Relaxed structures from a DFT study of these cases:
- cleavage on the (10-11) plane of VSi2 (P6222); C40 structure
- the (10-11) surface of VSi2 (P6222); C40 structure, a corrugated cut whose sides interlock by 0.03 Å, with Si outermost on both sides

They can include metastable forms, forms that only their symmetry keeps from distorting, and reference structures, such as a clean host or a free molecule. Many lattices were held, and may come from another functional. Learned potentials proposed many of the starting structures, and made any amorphous part.

A slab (30 Si and 15 V atoms), relaxed in r2SCAN with the first 12 atoms held:
45
Lattice="4.5311 0 0 2.2656 7.4424 0 0 0 28.6" pbc="T T F"
Si 4.531 3.915 12.349
Si 3.426 1.788 12.919
Si 5.692 6.766 12.946
Si 2.266 4.639 13.515
V 1.133 2.486 14.044
Si 3.37 7.439 14.03
V 4.531 5.311 14.599
V 3.398 0.695 15.155
Si 3.37 3.184 15.169
Si 2.266 5.984 15.683
Si 1.161 1.393 16.28
Si 5.692 3.857 16.253
Si 1.094 2.748 6.309
Si 5.644 5.156 6.266
Si 2.168 0.473 6.88
Si 3.41 3.339 7.292
V 3.389 5.74 7.411
V 4.508 1.203 7.944
Si 5.674 6.444 8.425
V 5.687 3.965 8.579
Si 2.282 1.842 8.974
Si 3.448 7.144 9.55
Si 3.446 4.673 9.609
Si 4.524 2.551 10.181
V 3.399 0.421 10.705
Si 5.645 5.382 10.686
V 2.261 3.243 11.269
Si 1.111 1.106 11.822
V 3.403 6.07 11.832
Si 4.537 6.701 16.85
Si 3.369 2.07 17.371
V 3.398 4.554 17.368
V 2.258 7.383 17.922
V 1.132 2.752 18.519
Si 5.639 5.236 18.528
Si 2.27 0.616 19.023
Si 3.433 5.943 19.539
Si 3.443 3.49 19.616
Si 4.512 1.338 20.25
V 5.69 6.625 20.671
Si 5.617 4.185 20.859
V 2.253 2.046 21.201
V 3.354 4.886 21.715
Si 3.492 7.317 21.795
Si 4.442 2.667 22.293

A slab (30 Si and 15 V atoms), relaxed in r2SCAN with the first 11 atoms held:
45
Lattice="4.5311 0 0 2.2656 7.4424 0 0 0 29.2" pbc="T T F"
Si 3.426 1.788 12.919
Si 5.692 6.766 12.946
Si 2.266 4.639 13.515
V 1.133 2.486 14.044
Si 3.37 7.439 14.03
V 4.531 5.312 14.599
V 3.398 0.695 15.155
Si 3.37 3.184 15.169
Si 2.266 5.984 15.683
Si 1.161 1.393 16.28
Si 5.692 3.857 16.253
Si 5.591 5.728 6.358
Si 2.235 0.513 6.861
Si 3.542 3.292 7.358
V 3.314 5.72 7.408
V 4.534 1.137 7.932
V 5.713 4.021 8.493
Si 5.629 6.511 8.574
Si 2.267 1.863 8.943
Si 3.441 4.679 9.625
Si 3.43 7.154 9.571
Si 4.544 2.557 10.141
V 3.386 0.427 10.699
Si 5.65 5.356 10.718
V 2.271 3.23 11.258
Si 1.1 1.116 11.828
V 3.41 6.07 11.824
Si 4.532 3.903 12.344
Si 4.532 6.72 16.855
Si 3.366 2.065 17.371
V 3.41 4.553 17.375
V 2.271 7.393 17.941
V 1.12 2.754 18.5
Si 5.65 5.267 18.481
Si 2.279 0.623 19.058
Si 3.43 3.469 19.628
Si 3.441 5.944 19.574
Si 4.533 1.318 20.256
Si 5.629 4.112 20.625
V 5.713 6.602 20.706
V 2.268 2.044 21.267
V 3.314 4.903 21.791
Si 3.542 7.331 21.841
Si 4.5 2.667 22.338
Si 5.591 4.895 22.841
